1. S-decorated O vacancy near the interface of amorphous SiO₂ on amorphous InGaZnO₄, distance from interface 1 into the amorphous InGaZnO₄: 1.3 Å: DFT (r2SCAN) (remark: one site in one model; the glass itself may hold the carrier; includes a wider rearrangement of the stack; the same calculation in HSE06 missed its lab check) (+4/+2) charge transition level above the a-InGaZnO₄ VBM 0.73 eV, (+2/0) charge transition level above the a-InGaZnO₄ VBM 0.90 eV
2. S-decorated O vacancy near the interface of amorphous Al₂O₃ on amorphous InGaZnO₄, distance from interface 1 into the amorphous InGaZnO₄: 0.2 Å: HISS (remark: one site in one model; the glass itself may hold the carrier; the same calculation in HSE06 missed its lab check) (+2/0) charge transition level above the a-InGaZnO₄ VBM 2.70 eV